CaO₂ [Pa-3]; HSE06; density ρ: 2.991 g/cc; mean nearest-neighbor separation: 1.772 angstrom; unit cell dimension a: 5.429 angstrom; mean interatomic distance between calcium and its 6 nearest neighbouring atoms: 2.367 angstrom [experimental value: CaO2 (I4/mmm): density 3.23 g/cm³]
ordered In₀.₁₂₅Ga₀.₈₇₅ [I4/mmm]; r²SCAN; density ρ: 6.568 g/cc; mean nearest-neighbor separation: 2.888 angstrom; unit cell dimension a: 5.777 angstrom; c-axis length: 9.135 angstrom; mean interatomic distance between indium and its 12 nearest neighbouring atoms: 3.005 angstrom; mean interatomic distance between gallium and its 12 nearest neighbouring atoms: 3.005 angstrom
Rb3LuSc2Po6 [C2/m]; HSE06; density ρ: 6.533 g/cc; mean nearest-neighbor separation: 3.216 angstrom; unit cell dimension a: 7.749 angstrom; b-axis lattice constant: 13.42 angstrom; c-axis length: 9.053 angstrom; conventional unit cell angle β: 106.6 degrees
In3Au2P5 [C2/m]; r²SCAN; density ρ: 7.656 g/cc; mean nearest-neighbor separation: 2.601 angstrom; unit cell dimension a: 12.51 angstrom; b-axis lattice constant: 3.803 angstrom; c-axis length: 9.317 angstrom; conventional unit cell angle β: 119.0 degrees
Ti₂FeIr₂PdZnGa [I2₁2₁2₁]; r²SCAN; density ρ: 11.62 g/cc; mean nearest-neighbor separation: 2.597 angstrom; unit cell dimension a: 5.859 angstrom; b-axis lattice constant: 5.860 angstrom; c-axis length: 12.95 angstrom; mean interatomic distance between zinc and its 14 nearest neighbouring atoms: 2.803 angstrom
Y6AsP4Bi [C2/m]; r²SCAN; density ρ: 5.302 g/cc; mean nearest-neighbor separation: 2.828 angstrom; unit cell dimension a: 7.129 angstrom; b-axis lattice constant: 12.34 angstrom; c-axis length: 7.119 angstrom; conventional unit cell angle β: 109.8 degrees
V4Co4SiGe3 [P-43m]; PBEsol; density ρ: 7.130 g/cc; mean nearest-neighbor separation: 2.340 angstrom; unit cell dimension a: 5.425 angstrom; mean interatomic distance between silicon and its 4 nearest neighbouring atoms: 2.321 angstrom; mean interatomic distance between germanium and its 4 nearest neighbouring atoms: 2.359 angstrom
ordered Zn₀.₂₅Cd₀.₇₅Se [Amm2]; HSE06; density ρ: 5.165 g/cc; mean nearest-neighbor separation: 2.564 angstrom; unit cell dimension a: 4.276 angstrom; b-axis lattice constant: 10.54 angstrom; c-axis length: 10.25 angstrom; mean interatomic distance between zinc and its 4 nearest neighbouring atoms: 2.511 angstrom
ordered Rb₀.₅K₀.₅AgCl₃ [P-1]; r²SCAN; density ρ: 3.210 g/cc; mean nearest-neighbor separation: 2.534 angstrom; unit cell dimension a: 4.296 angstrom; b-axis lattice constant: 8.223 angstrom; c-axis length: 8.971 angstrom; mean interatomic distance between potassium and its 8 nearest neighbouring atoms: 3.293 angstrom
BeHg3Te2S2 [Amm2]; r²SCAN; density ρ: 7.090 g/cc; mean nearest-neighbor separation: 2.487 angstrom; unit cell dimension a: 4.191 angstrom; b-axis lattice constant: 8.620 angstrom; c-axis length: 12.06 angstrom; mean interatomic distance between tellurium and its 4 nearest neighbouring atoms: 2.713 angstrom
LiAg₃Bi₄Zr₂O₈Se₄ [C222]; r²SCAN; density ρ: 8.257 g/cc; mean nearest-neighbor separation: 2.430 angstrom; unit cell dimension a: 5.409 angstrom; b-axis lattice constant: 24.65 angstrom; c-axis length: 5.409 angstrom; mean interatomic distance between lithium and its 8 nearest neighbouring atoms: 2.685 angstrom
FeCd₆ [Cmcm]; r²SCAN; density ρ: 8.465 g/cc; mean nearest-neighbor separation: 2.778 angstrom; unit cell dimension a: 8.379 angstrom; b-axis lattice constant: 7.366 angstrom; c-axis length: 9.285 angstrom; mean interatomic distance between cadmium and its 11 nearest neighbouring atoms: 3.082 angstrom
Ag2InGaSeTe3 [P1]; r²SCAN; density ρ: 5.812 g/cc; mean nearest-neighbor separation: 2.599 angstrom; unit cell dimension a: 6.317 angstrom; b-axis lattice constant: 6.373 angstrom; c-axis length: 7.544 angstrom; mean interatomic distance between gallium and its 4 nearest neighbouring atoms: 2.591 angstrom
ordered CuI₀.₂₅Cl₀.₇₅ [P-43m]; r²SCAN; density ρ: 4.787 g/cc; mean nearest-neighbor separation: 2.371 angstrom; unit cell dimension a: 5.530 angstrom; mean interatomic distance between iodine and its 4 nearest neighbouring atoms: 2.567 angstrom; mean interatomic distance between chlorine and its 4 nearest neighbouring atoms: 2.343 angstrom
ordered NbMnRuAl₀.₂₅Ga₀.₇₅ [P-43m]; PBEsol; density ρ: 9.303 g/cc; mean nearest-neighbor separation: 2.608 angstrom; unit cell dimension a: 6.036 angstrom; mean interatomic distance between gallium and its 8 nearest neighbouring atoms: 2.616 angstrom; mean interatomic distance between aluminum and its 8 nearest neighbouring atoms: 2.606 angstrom
ordered Sn₁.₅Si₀.₅Se₃O [C222]; r²SCAN; density ρ: 5.503 g/cc; mean nearest-neighbor separation: 2.286 angstrom; unit cell dimension a: 7.328 angstrom; b-axis lattice constant: 9.620 angstrom; c-axis length: 7.619 angstrom; mean nearest-neighbor distance d_NN(O): 1.712 angstrom
PbSn₃TeSe₃ [Amm2]; PBEsol; density ρ: 6.839 g/cc; mean nearest-neighbor separation: 2.956 angstrom; unit cell dimension a: 4.291 angstrom; b-axis lattice constant: 12.14 angstrom; c-axis length: 8.646 angstrom; mean interatomic distance between tellurium and its 6 nearest neighbouring atoms: 3.115 angstrom
Ba2SrMnS5O [I4mm]; PBEsol; density ρ: 4.279 g/cc; mean nearest-neighbor separation: 2.390 angstrom; unit cell dimension a: 7.082 angstrom; c-axis length: 9.186 angstrom; mean nearest-neighbor distance d_NN(O): 1.726 angstrom; mean nearest-neighbor distance d_NN(S): 2.299 angstrom
Pb₂HgSnTe₃Se [Pm]; r²SCAN; density ρ: 7.513 g/cc; mean nearest-neighbor separation: 2.890 angstrom; unit cell dimension a: 7.720 angstrom; b-axis lattice constant: 4.541 angstrom; c-axis length: 7.758 angstrom; conventional unit cell angle β: 103.7 degrees
TaNb₂HfO₈ [Pmmm]; r²SCAN; density ρ: 7.769 g/cc; mean nearest-neighbor separation: 2.033 angstrom; unit cell dimension a: 3.023 angstrom; b-axis lattice constant: 6.857 angstrom; c-axis length: 6.941 angstrom; mean interatomic distance between niobium and its 6 nearest neighbouring atoms: 2.062 angstrom
InCu3Ni2Sn2 [C2/m]; r²SCAN; density ρ: 9.029 g/cc; mean nearest-neighbor separation: 2.515 angstrom; mean interatomic distance between indium and its 14 nearest neighbouring atoms: 3.003 angstrom
Mg₆CoNiAu₄ [I4/mmm]; r²SCAN (remark: doubtful: the cells may be in different spin or electronic states, so their differences needn't come from the stated change); density ρ: 8.902 g/cc; mean nearest-neighbor separation: 2.751 angstrom; mean interatomic distance between cobalt and its 8 nearest neighbouring atoms: 2.701 angstrom
Zr₅TiBSb₂ [Amm2]; r²SCAN; density ρ: 6.998 g/cc; mean nearest-neighbor separation: 2.714 angstrom; unit cell dimension a: 3.753 angstrom; b-axis lattice constant: 12.88 angstrom; c-axis length: 7.443 angstrom; mean interatomic distance between titanium and its 2 nearest neighbouring atoms: 2.431 angstrom
Ca₃Mn₂CoRu₃P₆ [F222]; PBEsol; density ρ: 5.758 g/cc; mean nearest-neighbor separation: 2.413 angstrom; unit cell dimension a: 5.568 angstrom; b-axis lattice constant: 9.657 angstrom; c-axis length: 16.69 angstrom; mean interatomic distance between manganese and its 4 nearest neighbouring atoms: 2.252 angstrom
W₂Co₂NiRh [C2]; r²SCAN; density ρ: 14.16 g/cc; mean nearest-neighbor separation: 2.572 angstrom; unit cell dimension a: 4.483 angstrom; b-axis lattice constant: 7.923 angstrom; c-axis length: 4.478 angstrom; conventional unit cell angle β: 107.4 degrees
ordered AgSbSe₀.₅S₂.₅ [Cm]; r²SCAN; density ρ: 4.645 g/cc; mean nearest-neighbor separation: 2.485 angstrom; unit cell dimension a: 14.55 angstrom; b-axis lattice constant: 3.805 angstrom; c-axis length: 9.563 angstrom; conventional unit cell angle β: 109.4 degrees
AgTeCl₅F [I4mm]; r²SCAN; density ρ: 2.978 g/cc; mean nearest-neighbor separation: 2.332 angstrom; unit cell dimension a: 7.159 angstrom; c-axis length: 9.395 angstrom; mean nearest-neighbor distance d_NN(Cl): 2.461 angstrom
In2PN [Pmc21]; r²SCAN; density ρ: 5.649 g/cc; mean nearest-neighbor separation: 2.276 angstrom; mean interatomic distance between nitrogen and its 4 nearest neighbouring atoms: 2.208 angstrom; mean interatomic distance between phosphorus and its 4 nearest neighbouring atoms: 2.527 angstrom
ordered MoReS₂.₅TeSe₀.₅ [Pm]; r2SCAN+D3(BJ); density ρ: 7.396 g/cc; mean nearest-neighbor separation: 2.440 angstrom; unit cell dimension a: 5.692 angstrom; b-axis lattice constant: 3.216 angstrom; c-axis length: 12.99 angstrom; conventional unit cell angle β: 90.99 degrees
ordered SnSe₀.₂₅S₀.₇₅ [P1]; r2SCAN+rVV10; density ρ: 5.318 g/cc; mean nearest-neighbor separation: 2.630 angstrom; unit cell dimension a: 7.505 angstrom; b-axis lattice constant: 7.507 angstrom; c-axis length: 8.071 angstrom; mean interatomic distance between sulfur and its 3 nearest neighbouring atoms: 2.647 angstrom
hexagonal perovskite Ba₅Nb₄O₁₅; r²SCAN; density ρ: 6.239 g/cc; mean nearest-neighbor separation: 2.097 angstrom; unit cell dimension a: 5.811 angstrom; c-axis length: 11.82 angstrom; mean interatomic distance between niobium and its 3 nearest neighbouring atoms: 1.892 angstrom [experimental value: a = 5.79, c = 11.75 Å (Ba5Ta4O15 type)]
Ca₂Ti₂S₃O₃ [Fmm2]; HSE06; density ρ: 3.322 g/cc; mean nearest-neighbor separation: 2.106 angstrom; unit cell dimension a: 8.090 angstrom; b-axis lattice constant: 9.939 angstrom; c-axis length: 7.957 angstrom; mean interatomic distance between oxygen and its 2 nearest neighbouring atoms: 2.011 angstrom